DFT (r2SCAN) run on underdense amorphous InGaZnO₄ of density 4.75 g/cm³, O atom (bonded to 2 In, 1 Ga and 1 Zn; 2.87 Å from the defect) at an O vacancy holding one H (charge -1; as H on metal; the missing O was bonded to 2 In, 1 Ga and 1 Zn; nearest metals Zn at 2.1 Å, Ga at 2.2 Å, In at 2.6 Å, Ga at 3.2 Å and In at 3.2 Å) (remark: such values missed their lab check; a learned potential made the glass; it may ionize in a larger cell; metals trap two of the electrons, and in HSE06 such forms are almost never as stable as charge +1; includes a lasting rearrangement of the glass) finished: C_Q (e²qQ/h) of ¹⁷O = 2.89 MHz, asymmetry parameter η of the electric field gradient tensor = 0.53
HSE06 (relaxed in HSE06) run on interstitial O₂ molecule in amorphous In-Ga-Zn oxide (In:Ga:Zn = 10:1:1), at a site beside a void where it rests at charge 0 as a triplet O2 molecule, with O bonded to no metal, and O bonded to In at 2.43 Å, Fermi level at the conduction band minimum, against O2 gas (remark: a learned potential made the glass; not checked against measurements, and a related check on crystals missed; without dispersion; one site in one model) finished: E^f (q = 0) = 1.60 eV, E^f (q = -1) = 1.05 eV, E^f (q = -2) = 0.84 eV
HSE06 + Boltzmann transport with a constant mean free path run on D024 HfPd₃, r2SCAN structure (remark: not checked against measurements) finished: Δρ⊥/ρ0 (orbital, averaged over three axes, Bλ = 100 T·nm) = 0.79 %, Δρ⊥/ρ0 (orbital, averaged over three axes, Bλ = 1000 T·nm) = 36 %, relative resistivity change from orbital motion in a longitudinal magnetic field, averaged over three axes at Bℓ = 100 T nm = 0.12 %, relative resistivity change from orbital motion in a longitudinal magnetic field, averaged over three axes at Bℓ = 1000 T nm = 3.2 %
DFT (r2SCAN) run on amorphous In-Ga-Zn oxide (In:Ga:Zn = 2:1:2), In atom (bonded to 5 O at 2.04 to 2.36 Å), defect-free, quenched sample 3 (remark: such values missed their lab check, which had only other elements; a learned potential made the glass) finished: C_Q(¹¹⁵In) = -193 MHz, asymmetry parameter η of the electric field gradient tensor = 0.47
r2SCAN+rVV10 run on tetragonal (P42/nmc) ZrO2 with Sr on 6.25% of the cation sites and compensating vacancies on 3.12% of the O sites, with the dopants filling adjacent cation planes in turn, normal to the polar phase's b axis, stress-free, Zr30Sr2O62 cell finished: theoretical density = 5.969 g/cm^3, effective frequency of the polar phonons = 250 cm⁻¹
DFT (r2SCAN) run on interstitial H in amorphous Ga-Zn oxide (Ga:Zn = 2:1), charge -1, with H bonded to Ga at 1.64 Å, Zn at 1.82 Å, and 2.72 Å from the nearest O (remark: a learned potential made the glass; this method's wavenumbers just missed their lab check) finished: top harmonic frequency among the H vibrations = 1633 cm⁻¹, Bader charge of the hydrogen atom = -0.45 e
r2SCAN-D4/SMD//B3LYP-D4 run on the aqueous cleavage of the Si-N bond of Si(OH)2-NH in the ring Si(OH)2NH(SiH2NH)3 (a cluster model of silicon nitride) by HF, 3 further explicit waters, etchant at 1 mol/L, associative path (remark: this method missed its lab check; ωB97M-V's Si-N barriers are far below those from measured etch rates) finished: overall free-energy barrier ΔG‡ (25 °C, largest climb from the reactants or any earlier minimum) = 42.0 kJ mol⁻¹, log10 of the reaction rate per bond in 1/s from the Eyring equation at 25 °C with 1 M etchant = 5.4
PBE0-D3(BJ)//ωB97X-D3(BJ) run on process ScCl₃(CO)(g) + e⁻ → ScCl₂(CO)(g) + Cl⁺(g) + 2e⁻ (remark: not checked against measurements) finished: minimum energy thermochemically required for the reaction at 0 K = 17.59 eV
ωB97M-V//ωB97X-D3(BJ) run on formation of the GaHF⁺/Cl⁻ ion pair in electron collisions with free GaHFCl molecules (remark: not checked against measurements) finished: minimum energy thermochemically required for the reaction at 0 K = 8.65 eV
r2SCAN+rVV10 run on single molybdenum adatom on Ru(0001) whose surface layer is a quarter Pt (remark: the added element's arrangement is assumed) finished: minimum adatom–Ru distance in the ground-state adsorption geometry = 2.33 Å, vertical distance above the outermost atom of the clean surface, at the minimum-energy site = 1.55 Å, q_Bader at the most stable adsorption site = 0.58 e, unsigned Hirshfeld spin moment of the adatom in its ground-state adsorption site = 0.00 μB
rev-vdW-DF2 run on outward diffusion of F at the Al-terminated γ-TiAl(110) surface, indices of the four-atom cell, 1.5 F atoms/nm², from its most stable site up to 2.15 Å deep to that on the surface (remark: not checked against measurements) finished: overall energy barrier without zero-point correction = 0.47 eV, ΔE_ZPE (transition state minus initial state) = -0.02 eV, attempt frequency at 300 °C = 7e+12 s⁻¹
DFT (LDA) run on rutile TiO2 with 1 Mg for Ti and 1 O vacancy in 8 formula units, lowest arrangement found, (110) film at 0% biaxial strain, space group Cm, the ideal rutile cell's axes a ≤ b (remark: the same calculation in PBEsol on the r2SCAN+rVV10 structure missed its lab check; for one orientation of the dopants) finished: ion-clamped dielectric constant in the a direction = 6.10, ε^∞_bb = 6.10, cc component of the high-frequency dielectric tensor ε∞ = 6.91
rev-vdW-DF2 run on CH₃C(CH₂)CH₂ adsorbed at the Ru/Si-terminated (110) face of CsCl-type RuSi finished: total net Bader charge summed over the adsorbate atoms = -0.18 e, ΔΦ upon adsorption (1 adsorbate per 0.97 nm²) = -0.75 eV, maximum harmonic vibrational wavenumber of the adsorbate = 3077 cm⁻¹
LAK on r2SCAN geometries run on amorphous GaZnO_x (Ga/Zn = 1/5), Zn atom (neighbours O at 1.78, 1.81 and 2.46 Å; nearest metal Zn at 2.83 Å; 2.32 Å from the defect) at an O vacancy (charge +1; the missing O was bonded to 1 Ga and 2 Zn; nearest metals Ga at 1.7 Å, Zn at 1.9 Å, Zn at 2.3 Å, Zn at 3.3 Å and Zn at 3.6 Å) (remark: a learned potential made the glass; the structure isn't a minimum in HSE06; this form is never the stable one in HSE06) finished: s-channel spin population in the atom's projector augmented-wave sphere = -0.005 electrons, p-projected spin density integrated over the atomic PAW sphere = 0.001 electrons, net spin of d character in the atom's projector augmented-wave sphere = 0.013 electrons
DFT (r2SCAN) run on hexagonal titanium diboride, r2SCAN structure finished: mean Fermi velocity vF = 6.47 ×10⁵ m/s
LAK on r2SCAN geometries run on a-In–Ga–Zn–O with cation ratio In:Ga:Zn = 1:1:2, O atom (of a hydroxyl; neighbours Zn at 2.00 Å (which has 4 O), Zn at 2.04 Å (4 O), In at 2.39 Å (6 O); H at 0.967 Å; 0.97 Å from the defect) at an O vacancy holding two H (charge +2; as one H on metal and a hydroxyl; the missing O was bonded to 2 In and 2 Zn; nearest metals In at 2.0 Å, Zn at 2.5 Å, In at 2.8 Å, Zn at 3.1 Å and Zn at 3.5 Å) (remark: such values missed their lab check; a learned potential made the glass) finished: C_Q (e²qQ/h) of ¹⁷O = -6.57 MHz, asymmetry parameter η of the electric field gradient tensor = 0.17
transition-state theory on optB88-vdW//r2SCAN+rVV10 run on a-SiO₂ (4.1 OH/nm²), reaction O-[C4H12NSi]* + Zr(NMe2)4 → O-Zr(NMe2)3* + [C4H12NSi]NMe2 (Zr(NMe2)4 = tetrakis(dimethylamido)zirconium) at a full inhibitor layer of bis(dimethylamino)dimethylsilane (bound by SiMe2(NMe2)2 + H* → SiC4H12N* + C2H7N; 2.1 per nm²), 1.45 nm² cell, gas at 10 Pa (remark: not checked against measurements; an unconfirmed saddle; one patch of a glass that a learned potential made; the slab has a lower form; with estimated vibrations) finished: decadic logarithm of the rate coefficient in s⁻¹ for reaction out of the adsorbed state at 250 °C = -8.9
r2SCAN-D4//ωB97X-D3(BJ) run on gaseous Ni(CO)2(SMe2), name: dicarbonyl(dimethyl sulfide)nickel (remark: not checked against measurements; the double hybrid and the other functionals disagree) finished: vertical IP = 7.71 eV, IP_ad = 7.40 eV
ωB97M-V//ωB97X-D3(BJ) run on bimolecular gas-phase insertion step SiH₂ + WF₆ → W(SiH₂F)F₅ (remark: this method missed its lab check on activation energies) finished: singlet TS enthalpy relative to isolated reactants (T = 298 K) = 13.1 kJ mol⁻¹
r2SCAN ΔSCF on r2SCAN+rVV10 geometries run on bare TiSi₂ (001) substrate (C54 phase), surface Si atom (bonded to Si and 4 Ti, and to Si of the adsorbate; 0.2 Å above the adsorbate-free surface's top heavy atom) beside intact adsorbed SiH2(NEt2)2, coverage 0.64 per nm² (remark: its lab check passed, but had no case like this; the thin slab distorts; the surface is metastable, as it has a lower form; partly dissociated, with a bond stretched by over 18%) finished: Fermi-referenced Si 2p3/2 XPS binding energy calibrated to a single measured peak = 99.15 eV, Si 2p3/2 binding energy shift relative to the substrate peak = 0.18 eV, initial-state contribution to the Si 2p3/2 core-level shift relative to the substrate peak = 0.22 eV, ΔBE_final(Si 2p3/2) vs. substrate peak = -0.04 eV
HSE06 (relaxed in HSE06) run on H_i in a-In-Ga-Zn-O (In:Ga:Zn = 1:4:1) (remark: a learned potential made the glass; not checked against measurements; the RPA puts such levels lower in energy) finished: sample-to-sample spread (1σ) in the +1/-1 transition level, with each charge at its most stable site and only the hydride form at charge -1 = 0.19 eV
B2GP-PLYP-D3(BJ)//ωB97X-D3(BJ) run on gaseous NbH3, name: niobium trihydride (remark: not checked against measurements) finished: anion VDE = 1.38 eV
rev-vdW-DF2//r2SCAN+rVV10 run on otherwise bare Si(001)-(2×1), reaction SiH2Cl* → SiH2* + Cl* (decomposition of an adsorbed fragment; the group's Cl moves to a surface Si atom that is three or more bonds from its site, and its Si atom bonds to a surface Si atom that is two bonds from its site) at the two atoms of one dimer (Ge-SiH2Cl and Ge-Cl), 2.36 nm² cell (remark: r2SCAN+rVV10 missed its lab check on barriers; a state with two lone dangling bonds may have a lower, spin-polarized form) finished: barrier height = 0.54 eV, activation energy of the reverse reaction = 0.93 eV
r2SCAN + spin-orbit coupling run on HfRuGe [P6̄2m, #189], r2SCAN structure finished: ballistic-limit conductance per cross-sectional area, current crossing the (0001) plane = 0.754 ×10¹⁵ S/m², ballistic-limit conductance per cross-sectional area, current crossing the (101̄0) plane = 0.180 ×10¹⁵ S/m², ballistic-limit conductance per cross-sectional area, current crossing the (112̄0) plane = 0.177 ×10¹⁵ S/m², ballistic-limit conductance per cross-sectional area, current crossing the (101̄1) plane = 0.651 ×10¹⁵ S/m²